Formula	Symmetry	expt.	Functional	Result
ordered PbSe₀.₅Te₀.₅	P3m1	-	PBEsol	min. optical phonon freq. at Γ (imag. as negative) 28.27 cm-1
NbO₆Pb₂Sn	I4/m	-	MACE-MPA-0 (machine-learned potential)	min. optical phonon freq. at Γ (imag. as negative) -86.20 cm-1
Ge₅Si₇	P3m1	-	MACE-MPA-0 (machine-learned potential)	min. optical phonon freq. at Γ (imag. as negative) 50.60 cm-1
wurtzite AlAs	-	AlAs (zincblende, F-43m): electronic permittivity 8.16	LDA	min. optical phonon freq. at Γ (imag. as negative) 67.86 cm-1; mean clamped-ion dielectric constant 9.471